DFT results

r2SCAN + SOC gives Sr2PtSnO6 (P21/c, no. 14) a valence spin splitting of 0.00 meV, a valence spin splitting coefficient α of 0.00 eV Å, a conduction spin splitting of 0.00 meV and a conduction spin splitting coefficient α of 0.00 eV Å.
r2SCAN+rVV10 predicts that PbCm2Br2 (P-3m1) has a nearest neighbours (Cm–Br) of 3.03 Å and a nearest neighbours (Pb–Cm) of 3.11 Å.